Formula; Symmetry; Case; Theory; Remark; Result
α-O; C2/m; -; BEEF-vdW; doubtful: it relaxed to a cell whose proportions differ from the given one's by over 8%; volume 18.7 Å³ per atom
Bi3NbO7; C2221; +2.4% biaxial strain in the (010) plane; GW (G0W0 from r2SCAN); -; computed band gap 2.88 eV
InTi3Bi5; P6/mmm; -; DFT-HSE06; doubtful; density of states within about 0.2 eV of the Fermi level 0.311 states/eV per atom
TiCrIrZn; F-43m; AFM ↑↑↓↓; DFT (LDA); -; net moment 0.00 μB per atom
Hf3Zr2TiAu6; Cmm2; -; PET-MAD-S 1.6 (machine-learned potential); -; volume 19.2 Å³ per atom
TaRuNi4; F-43m; -; HISS; -; computed band gap 0.00 eV
Sc2Si4O11; P-1; ε_[100] = -0.8%, uniaxial; r2SCAN+D3(BJ); -; "energy relative to the unstrained cell 0.446 meV/atom; uniaxial stress, positive in tension -1.072 GPa"
Cd4Zn3S6Se; R3m; -; PET-OMat-S+D3(BJ) (machine-learned potential); -; lowest optical phonon at the zone centre (negative if imaginary) 23.77 cm⁻¹
ThCuPO; P4/nmm; biaxial ε_∥ = -2%, (110) plane; DFT-r2SCAN; -; strain normal to the (110) plane 1.724 %
Sc6Zn5Si; Cmmm; -; PET-MAD-S 1.6 (machine-learned potential); -; bulk modulus 78 GPa
NaCdF3; Pm-3m; -; PET-MAD-S 1.6+D3(BJ) (machine-learned potential); -; energy of formation -2.51 eV per atom
ZrCuGe; P4/nmm; -; DFT-r2SCAN; -; density of states within about 0.2 eV of the Fermi level 0.369 states/eV per atom